[r2SCAN ΔSCF on r2SCAN+rVV10 geometries] H/Ru(0001) (1 ML, fcc hollow), Si atom (in a molecule with no bond to the surface; bonded to N and 3 C) of intact adsorbed SiMe3(NEt2), coverage 0.99 per nm² (remark: not checked against measurements; at best metastable, as a reacted form is lower): initial-state part of the Si 2p3/2 shift (relative to Si bonded to N and 3 C in gaseous SiMe3(NEt2), after adding the adsorbate-free surface's work function) = 0.55 eV
[HSE06 on r2SCAN geometries] amorphous multicomponent oxide with In, Ga and Zn cations in a mole ratio of 3:2:1, In atom (bonded to 6 O; 2.74 Å from the defect) at interstitial H (charge -1; as a hydroxyl; nearest metals In at 2.6 Å, In at 2.6 Å, Ga at 2.7 Å, In at 2.7 Å and Ga at 3.0 Å) (remark: such values missed their lab check, which had only other elements; a learned potential made the glass; it may ionize in a larger cell; metals trap two of the electrons, and in HSE06 such forms are almost never as stable as charge +1): indium-115 quadrupolar coupling C_Q = -133 MHz
[optB86b-vdW on r2SCAN geometries] metallic silver in No. 225, Cd_Ag (remark: not checked against measurements): Cd defect formation energy (reference: elemental bulk Cd) = -0.25 eV
[HSE06 (relaxed in HSE06)] (O2)_i in a-GaZnO (Ga:Zn = 5:1), at a site beside a void where it rests at charge 0 as a triplet O2 molecule, with O bonded to no metal, and O bonded to no metal (remark: a learned potential made the glass; not checked against measurements, and a related check on crystals missed; one site in one model): (0/-) acceptor level below the conduction band = 0.83 eV, (-/2-) double acceptor level below the conduction band = 1.12 eV